GeS6SiSn (Cc), (001) plane strained biaxially by -1% by HSE06@PBE → computed E_g^dir 2.926 eV